Computed values

non-crystalline Ga-Zn oxide of metal composition Ga:Zn = 2:1, O atom (bonded to 2 Ga and 2 Zn; 3.85 Å from the defect) at an O vacancy holding two H (charge +2; as one H on metal and a hydroxyl; the missing O was bonded to 2 Ga and 1 Zn; nearest metals Ga at 1.7 Å, Zn at 2.0 Å, Ga at 2.5 Å, Zn at 2.9 Å and Ga at 3.1 Å); r²SCAN (remark: such values missed their lab check; a learned potential made the glass; includes a lasting rearrangement of the glass); oxygen-17 quadrupolar coupling C_Q: 2.80 MHz; electric field gradient asymmetry parameter: 0.71
amorphous In-Ga-Zn oxide (In:Ga:Zn = 2:3:1), O atom (bonded to 4 In; 3.44 Å from the defect) at an O vacancy (charge +2; the missing O was bonded to 4 In; nearest metals In at 2.0 Å, In at 2.3 Å, In at 2.3 Å, In at 2.4 Å and Ga at 3.8 Å); r²SCAN (remark: such values missed their lab check; a learned potential made the glass; includes a lasting rearrangement of the glass); oxygen-17 quadrupolar coupling C_Q: 2.97 MHz; electric field gradient asymmetry parameter: 0.40
non-crystalline In-Ga oxide of metal composition In:Ga = 1:5, O atom (bonded to 3 Ga at 1.83 to 2.01 Å), melt-quench model no. 3, without defects; LAK on r²SCAN geometries (remark: such values missed their lab check; a learned potential made the glass); oxygen-17 quadrupolar coupling C_Q: 4.88 MHz
amorphous Ga-Zn oxide (Ga:Zn = 5:1), O atom (bonded to 3 Ga; 3.68 Å from the defect) at an O vacancy with two H 2.7 and 4.2 Å away (charge +2; as one H on metal and a hydroxyl; the missing O was bonded to 3 Ga; the metals nearest to the vacant site are Ga at 2.0 Å, Ga at 2.1 Å, Ga at 2.4 Å, Ga at 2.8 Å and Ga at 3.4 Å); r²SCAN (remark: such values missed their lab check; a learned potential made the glass); oxygen-17 quadrupolar coupling C_Q: 4.76 MHz; electric field gradient asymmetry parameter: 0.59
amorphous multicomponent oxide with In, Ga and Zn cations in a mole ratio of 1:2:1, O atom (bonded to 1 In and 2 Zn; 3.13 Å from the defect) at interstitial H (charge -1; as H on metal; nearest metals Ga at 1.6 Å, Ga at 2.7 Å, Ga at 2.9 Å, Zn at 3.2 Å and Zn at 3.4 Å); LAK on r²SCAN geometries (remark: such values missed their lab check; a learned potential made the glass; usually not the lowest form at this charge); oxygen-17 quadrupolar coupling C_Q: 5.02 MHz
amorphous In-Ga-Zn oxide (In:Ga:Zn = 2:1:3), O atom (bonded to 1 In, 1 Ga and 2 Zn at 1.89 to 2.31 Å), defect-free, quenched sample 7; r²SCAN with semicore states (remark: such values missed their lab check; a learned potential made the glass); oxygen-17 quadrupolar coupling C_Q: -2.04 MHz
amorphous multicomponent oxide with In, Ga and Zn cations in a mole ratio of 1:4:1, O atom (bonded to 3 Ga; 3.19 Å from the defect) at an O vacancy (charge 0; the missing O was bonded to 1 In, 2 Ga and 1 Zn; nearest metals Ga at 1.5 Å, Zn at 1.8 Å, In at 2.3 Å, Ga at 2.8 Å and Zn at 3.1 Å); HSE06 on r²SCAN geometries (remark: such values missed their lab check; a learned potential made the glass); oxygen-17 quadrupolar coupling C_Q: 4.83 MHz
amorphous In-Ga oxide (In:Ga = 2:1), O atom (bonded to 4 In; 3.93 Å from the defect) at interstitial H (charge -1; as a hydroxyl; nearest metals Ga at 2.6 Å, In at 2.7 Å, In at 2.7 Å, In at 2.8 Å and Ga at 3.0 Å); LAK on r²SCAN geometries (remark: such values missed their lab check; a learned potential made the glass; it may ionize in a larger cell; metals trap two of the electrons, and in HSE06 such forms are almost never as stable as charge +1); oxygen-17 quadrupolar coupling C_Q: 1.56 MHz
amorphous Ga-Zn oxide (Ga:Zn = 1:1), O atom (bonded to 2 Ga and 1 Zn at 1.81 to 2.00 Å), defect-free, quenched sample 4; r²SCAN with semicore states (remark: such values missed their lab check; a learned potential made the glass); oxygen-17 quadrupolar coupling C_Q: 5.18 MHz
amorphous In-Ga-Zn oxide (In:Ga:Zn = 3:1:1), O atom (bonded to 3 In and 1 Zn; 3.02 Å from the defect) at an O vacancy (charge 0; the missing O was bonded to 3 In and 1 Zn; nearest metals In at 2.0 Å, In at 2.1 Å, Zn at 2.5 Å, In at 2.7 Å and Zn at 2.9 Å); LAK on r²SCAN geometries (remark: such values missed their lab check; a learned potential made the glass; it may ionize in a larger cell); oxygen-17 quadrupolar coupling C_Q: 2.57 MHz
amorphous multicomponent oxide with In, Ga and Zn cations in a mole ratio of 3:1:2, O atom (bonded to 3 In and 1 Zn; 3.08 Å from the defect) at an O vacancy holding two H (charge 0; as two H on metals; the missing O was bonded to 2 In, 1 Ga and 1 Zn; nearest metals In at 2.0 Å, In at 2.2 Å, Ga at 2.3 Å, Zn at 2.8 Å and Ga at 3.3 Å); HSE06 on r²SCAN geometries (remark: such values missed their lab check; a learned potential made the glass; includes a lasting rearrangement of the glass); oxygen-17 quadrupolar coupling C_Q: 2.48 MHz
non-crystalline In-Ga oxide of metal composition In:Ga = 3:1, O atom (bonded to 4 In; 2.82 Å from the defect) at an O vacancy holding two H (charge +2; as one H on metal and a hydroxyl; the missing O was bonded to 4 In; nearest metals In at 2.2 Å, In at 2.2 Å, In at 2.2 Å, In at 2.7 Å and In at 3.8 Å); HSE06 on r²SCAN geometries (remark: such values missed their lab check; a learned potential made the glass); oxygen-17 quadrupolar coupling C_Q: -3.40 MHz
amorphous multicomponent oxide with In, Ga and Zn cations in a mole ratio of 1:1:2, O atom (neighbours Zn at 1.87 Å (which has 3 O), Zn at 2.06 Å (4 O), In at 2.23 Å (5 O), In at 2.30 Å (5 O); 3.11 Å from the defect) at an O vacancy (charge +2; the missing O was bonded to 2 In and 2 Zn; nearest metals Zn at 2.3 Å, In at 2.3 Å, In at 2.4 Å, Zn at 2.9 Å and Zn at 3.2 Å); HSE06 on r²SCAN geometries (remark: such values missed their lab check; a learned potential made the glass; includes a lasting rearrangement of the glass); oxygen-17 quadrupolar coupling C_Q: -2.58 MHz; electric field gradient asymmetry parameter: 0.34
amorphous In-Zn oxide (In:Zn = 1:2), O atom (bonded to 2 In and 1 Zn at 1.95 to 2.13 Å), defect-free, quenched sample 4; LAK on r²SCAN geometries (remark: such values missed their lab check; a learned potential made the glass); oxygen-17 quadrupolar coupling C_Q: 2.85 MHz
amorphous In-Ga-Zn oxide (In:Ga:Zn = 3:2:1), O atom (bonded to 2 In and 1 Ga; 3.33 Å from the defect) at interstitial H (charge -1; as H on metal; nearest metals In at 1.8 Å, Ga at 2.4 Å, Ga at 2.9 Å, In at 2.9 Å and Zn at 3.0 Å); r²SCAN (remark: such values missed their lab check; a learned potential made the glass; usually not the lowest form at this charge); oxygen-17 quadrupolar coupling C_Q: -3.97 MHz; electric field gradient asymmetry parameter: 0.82
amorphous InGaZnO4, O atom (bonded to 1 In, 1 Ga and 1 Zn; 3.70 Å from the defect) at interstitial H (charge +1; as a hydroxyl; nearest metals Zn at 2.6 Å, In at 2.6 Å, Ga at 2.6 Å, In at 2.7 Å and Zn at 2.8 Å); HSE06 on r²SCAN geometries (remark: such values missed their lab check; a learned potential made the glass; includes a lasting rearrangement of the glass); oxygen-17 quadrupolar coupling C_Q: 4.89 MHz
amorphous In-Ga-Zn oxide (In:Ga:Zn = 10:1:1), O atom (bonded to 3 In and 1 Zn; 3.66 Å from the defect) at an O vacancy with one H 2.5 Å away (charge -1; as H on metal; the missing O was bonded to 2 In and 1 Ga; the metals nearest to the vacant site are In at 1.4 Å, Ga at 1.6 Å, In at 2.2 Å, In at 3.2 Å and In at 3.5 Å); LAK on r²SCAN geometries (remark: such values missed their lab check; a learned potential made the glass; metals trap two of the electrons, and in HSE06 such forms are almost never as stable as charge +1); oxygen-17 quadrupolar coupling C_Q: -4.14 MHz
amorphous multicomponent oxide with In, Ga and Zn cations in a mole ratio of 2:1:2, O atom (bonded to 2 In and 2 Zn at 1.97 to 2.30 Å), melt-quench model no. 5, without defects; LAK on r²SCAN geometries (remark: such values missed their lab check; a learned potential made the glass); oxygen-17 quadrupolar coupling C_Q: -1.33 MHz
amorphous multicomponent oxide with In, Ga and Zn cations in a mole ratio of 4:1:1, O atom (bonded to 3 In and 1 Zn; 2.81 Å from the defect) at an O vacancy (charge 0; the missing O was bonded to 2 In, 1 Ga and 1 Zn; nearest metals Zn at 1.7 Å, Ga at 2.0 Å, In at 2.4 Å, In at 2.6 Å and Ga at 3.2 Å); LAK on r²SCAN geometries (remark: such values missed their lab check; a learned potential made the glass); oxygen-17 quadrupolar coupling C_Q: 4.33 MHz
amorphous In-Zn oxide (In:Zn = 2:1), O atom (bonded to 2 In and 2 Zn at 1.94 to 2.23 Å), defect-free, quenched sample 4; r²SCAN with semicore states (remark: such values missed their lab check; a learned potential made the glass; the sign means little, as η is near 1); oxygen-17 quadrupolar coupling C_Q: 2.96 MHz
amorphous In-Zn oxide (In:Zn = 1:3), O atom (bonded to 2 In and 2 Zn at 1.96 to 2.26 Å), defect-free, quenched sample 5; r²SCAN with semicore states (remark: such values missed their lab check; a learned potential made the glass; the sign means little, as η is near 1); oxygen-17 quadrupolar coupling C_Q: -2.68 MHz
non-crystalline Ga-Zn oxide of metal composition Ga:Zn = 1:2, O atom (bonded to 1 Ga and 3 Zn at 1.84 to 2.19 Å), melt-quench model no. 5, without defects; LAK on r²SCAN geometries (remark: such values missed their lab check; a learned potential made the glass); oxygen-17 quadrupolar coupling C_Q: -1.88 MHz
amorphous multicomponent oxide with In, Ga and Zn cations in a mole ratio of 1:3:6, O atom (bonded to 2 Ga and 1 Zn; 3.97 Å from the defect) at interstitial H (charge -1; as H on metal; nearest metals Zn at 1.7 Å, Ga at 1.7 Å, Zn at 2.5 Å, Zn at 2.9 Å and Zn at 3.1 Å); LAK on r²SCAN geometries (remark: such values missed their lab check; a learned potential made the glass; usually not the lowest form at this charge); oxygen-17 quadrupolar coupling C_Q: 3.97 MHz
non-crystalline Ga-Zn oxide of metal composition Ga:Zn = 1:5, O atom (bonded to 3 Zn; to 4 Zn without the defect; 3.50 Å from the defect) at an O vacancy (charge +2; the missing O was bonded to 1 Ga and 3 Zn; nearest metals Zn at 2.0 Å, Zn at 2.4 Å, Zn at 2.6 Å, Ga at 2.6 Å and Zn at 3.0 Å); HSE06 on r²SCAN geometries (remark: such values missed their lab check; a learned potential made the glass); oxygen-17 quadrupolar coupling C_Q: 4.99 MHz